DFT (PBEsol) gives Mg2HfZrN4 (P2/m) (+1.2% isotropic strain within the (010) plane) an average volume per atom of 11 Å³/atom.
DFT (PBEsol) gives Rb2SF4Br2 (I4/mmm) an elastic modulus C33 of 16.81 GPa, an elastic modulus C44 of 3.32 GPa, an isotropic Poisson ratio (VRH) of 0.359, a longitudinal wave velocity of the polycrystalline aggregate of 2.510 km/s, a speed of sound (shear waves, polycrystal) of 1.177 km/s and a θ_D^el of 135.9 K.
hybrid DFT (HSE06) gives MoNiSi2 (Cm) a D(E) averaged from about 0.2 eV below to about 0.2 eV above E_F of 0.338 states/eV per atom and an average electron speed at the Fermi level of 3.778 10⁵ m/s.
PBEsol+DMFT gives TiSiC2 (P-4m2) (-1.5% uniaxial strain along [110]) a theoretical E_gap of 0.5 eV.
HSE03+SOC predicts that ZnAsS (Pmn2_1) has a D(E) averaged from about 0.2 eV below to about 0.2 eV above E_F of 0.282 states/eV per atom.
hybrid DFT (HSE06) gives LaZrPd2Sb2 (P-3m1) a heat of formation of -1.2 eV per atom.
DFT (r2SCAN) gives CoNiZn2 (P4/mmm) a heat of formation of -0.1 eV per atom.
PET-OMAD-S (machine-learned potential) gives ZrSi2C3 (Imm2) (-3% uniaxial strain parallel to [010]) a strain energy per atom of 8.544 meV per atom and a uniaxial tensile stress (negative in compression) of -6.157 GPa.
SevenNet-l3i5 (machine-learned potential) gives KLuTe2 (R-3m) a frequency of the lowest Γ-point optical mode (negative values denote imaginary frequencies) of 73.07 cm⁻¹.
DFT (PBEsol) gives SrNiP (P-6m2) (constrained to the SrPtP lattice) (remark: doubtful) a magnetization M of 0.0 μB/atom.
HSEsol gives NiPdAu2Sb8 (I4/mmm) a theoretical E_gap of 0.0 eV.
hybrid DFT (HSE06) predicts that Cs3F2I (P-3m1) has a theoretical E_gap of 4.3 eV.